compound & space group & system & method & mean radial shift ⟨Δr⟩ of the defect's first neighbours (negative if inward) [Å] & maximum atomic displacement in the host lattice [Å] \\
\hline
Ba₂Cu₂CoO₂S₂ & #139 & neutral V_Cu defect, 36-atom cell & r²SCAN & 0.041 & 0.099 \\